Calculated properties

Task: estimate the r²SCAN result for the Cr-Rh compound CrRh in Cmmm.
Answer: imaginary part of the interband dielectric function at 0.5 eV 88, imaginary part of the interband dielectric function at 0.75 eV 58, imaginary part of the interband dielectric function at 1 eV 54, imaginary part of the interband dielectric function at 1.25 eV 47, imaginary part of the interband dielectric function at 1.5 eV 38 and imaginary part of the interband dielectric function at 2 eV 28